DFT results

ZrV(PO4)2 (C2/m) / r2SCAN+U / d(log moment)/d(log volume) 0.12 / bulk modulus 83.1 GPa
MnNbS4 (P2/m) / r2SCAN+rVV10 / d(log moment)/d(log volume) 0.59 / bulk modulus 30.5 GPa
La6YIn (P4/mmm) / r2SCAN meta-GGA / d(log moment)/d(log volume) 2.92 / bulk modulus 29.7 GPa
V2CrMn (P4/mmm) / r2SCAN meta-GGA / d(log moment)/d(log volume) 3.51 / bulk modulus 104 GPa
Sr4MgIn (P4/mmm) / r2SCAN meta-GGA / d(log moment)/d(log volume) 0.86 / bulk modulus 18.2 GPa
ordered Hf0.8Ti0.2N (I4/m) / r2SCAN meta-GGA / d(log moment)/d(log volume) 6.12 / bulk modulus 274 GPa
Mn5Ni (Amm2) / r2SCAN meta-GGA / d(log moment)/d(log volume) 0.73 / bulk modulus 95.3 GPa
La2MnPt4Ge3 (P-4m2) / r2SCAN meta-GGA / d(log moment)/d(log volume) 0.41 / bulk modulus 130 GPa
CoIrZn6 (Pmm2) / r2SCAN meta-GGA / d(log moment)/d(log volume) 2.18 / bulk modulus 133 GPa
Ba12V4O19 (C2/m) / r2SCAN+U / d(log moment)/d(log volume) 0.09 / bulk modulus 72.6 GPa
NbCoNiIn (F-43m) / r2SCAN meta-GGA / d(log moment)/d(log volume) 0.97 / bulk modulus 171 GPa
Fe2Pd3 (Cmcm) / r2SCAN meta-GGA / d(log moment)/d(log volume) 0.24 / bulk modulus 170 GPa
Hf2TiAs3 (P-3m1) / r2SCAN meta-GGA / d(log moment)/d(log volume) 4.33 / bulk modulus 116 GPa
Ca2CoAgN (P4/mmm) / r2SCAN meta-GGA / d(log moment)/d(log volume) 1.17 / bulk modulus 71.4 GPa
Sc6Hf2Zr (P-6m2) / r2SCAN meta-GGA / d(log moment)/d(log volume) -0.35 / bulk modulus 67.6 GPa
Hf2Cr3Co (C2/m) / r2SCAN meta-GGA / d(log moment)/d(log volume) 2.94 / bulk modulus 113 GPa
Mn3Ru (Immm) / r2SCAN meta-GGA / d(log moment)/d(log volume) 0.72 / bulk modulus 128 GPa
Co5Ir (P-62m) / r2SCAN meta-GGA / d(log moment)/d(log volume) 0.49 / bulk modulus 249 GPa
Sc2FeCo2 (Immm) / r2SCAN meta-GGA / d(log moment)/d(log volume) 1.17 / bulk modulus 114 GPa
MnPt3Cu (Cmcm) / r2SCAN meta-GGA / d(log moment)/d(log volume) 0.52 / bulk modulus 207 GPa
AgMnOSe (P4/nmm) / r2SCAN meta-GGA / d(log moment)/d(log volume) 0.44 / bulk modulus 72.3 GPa
ordered Hf0.25Zr0.75Co (Pmmm) / r2SCAN meta-GGA / d(log moment)/d(log volume) 1.66 / bulk modulus 137 GPa
V5Ru6Ge (P2/m) / r2SCAN meta-GGA / d(log moment)/d(log volume) 2.56 / bulk modulus 259 GPa
Ti3NiAl3Si2 (P-62m) / r2SCAN meta-GGA / d(log moment)/d(log volume) 2.51 / bulk modulus 142 GPa